DFT results

At the r²SCAN level, interstitial H near the interface of pseudomorphic Si0.5Ge0.5 on Si(001) (in the Si0.5Ge0.5, 8.1 Å from interface 1, relaxed at charge +1 with bonds to 1 Ge + 1 Si and at charge -1 with bonds to 1 Si) (remark: one site in one model; the same calculation in HSE06 missed its lab check) shows an energy of the +1/-1 transition level relative to the valence-band edge of Si0.5Ge0.5 of 0.06 eV.